According to PBEsol, Al2 B2 Co3 in Cmmm has a density of states within about 0.2 eV of the Fermi level of 0.646 states/eV per atom.
According to PBEsol, Mg2 Pd6 Sc1 Y3 in I4mm has a calculated band gap of 0.0 eV.
According to PBEsol, a film, in (110) orientation, of zirconia (about 7 Å thick, with sulfur in place of the outermost oxygen) has a work function of 4.2 eV.
According to HSE06, a neutral Al-site vacancy (VAl) (site 1 of 3) in Al3 As6 Ga4 Sb1 in Cm (supercell of 56 atoms) has a calculated gap between filled and empty levels of 0.000 eV.
According to PBEsol, a neutral P-on-vanadium antisite (P_V) in O5 P1 V1 Zn1 in C2/c (supercell of 32 atoms) has a density of states within about 0.4 eV of the Fermi level of 0.199 states/eV per atom, a spin polarisation near the Fermi level of 99.95 %, a net spin moment of the cell of 6 μB and a largest spin moment on one atom of 1.625 μB.
At the HISS level, wolframite-type indium vanadate in P2/c shows a calculated widest gap near the Fermi level of 3.889 eV and a calculated gap between filled and empty levels of 3.889 eV.
According to HSE06, Sn replacing In (SnIn) (12-fold site) in Ce1 In5 Ir1 in P4/mmm (substituted fraction x = 1/20) has a density of states within about 0.4 eV of the Fermi level of 0.317 states/eV per atom, a spin polarisation near the Fermi level of -2.75 %, a net spin moment of the cell of 3.776 μB and a largest spin moment on one atom of 0.973 μB.
According to LDA, the (1 1 1) facet of F6 Os1 Rb2 in Fm-3m (slab thickness = 14.9 Å) has a work function of 4.3 eV.